DFT results

Calculations on La1 Lu1 O3 [P-6m2, hexagonal] with r2SCAN+D3(BJ) yield an atomic volume of 19.8 Å³ per atom.
With GGA-PBEsol, we obtain for Al3 In3 P2 Sb4 [P3m1, trigonal] an atomic volume of 28.7 Å³ per atom.
With PET-OMat-S+D3(BJ) (machine-learned potential), we obtain for InGaS3 [Cmc21] (+1.5% biaxial strain in the (010) plane) an atomic volume of 22.6 Å³ per atom.
With MS-PBEl, we obtain for Ag1 Sn1 Y2 [Amm2, orthorhombic] an atomic volume of 26.6 Å³ per atom.